We ran r²SCAN on orthorhombic Na2AgAs (space group Cmcm) and found that its computed band gap is 1.02 eV. We ran ωB97X on rhombohedral ordered Mg0.5Zn0.5Se (space group R-3m) (-1.2% biaxial strain in the (10-10) plane) and found that its computed band gap is 5.48 eV. We ran PBEsol+SOC on rhombohedral ordered Sn0.4Si0.6 (space group R-3m) and found that its computed band gap is 0.00 eV. We ran HSE06 on BaTiO3 (space group Amm2) (+2.25% shear strain between [001] and [010]) and found that its computed band gap is 3.64 eV. In the lab, unstrained BaTiO3 (tetragonal, P4mm) shows a band gap of 3.3 eV. When YSi2NbO8 (space group I-4) is calculated with r²SCAN, the computed band gap is 3.09 eV. We ran HSE06+D3(BJ) on rhombohedral BiScSb2S6 (space group R3m) and found that its computed band gap is 1.12 eV. We ran HISS on tetragonal Ti3Si2 (space group P4/mbm) and found that its computed band gap is 0.00 eV. We ran HSE06 on monoclinic ordered BeZn2STe0.5Se1.5 (space group C2) and found that its computed band gap is 2.78 eV.